According to PBEsol, C15 Be2Ti (at 9 GPa) has a density of states N(E) averaged over approximately EF ± 0.2 eV of 0.524 states/eV per atom, a spin polarization near the Fermi level of -0.68 % and a largest local spin magnetic moment μ_spin of 0.779 μB.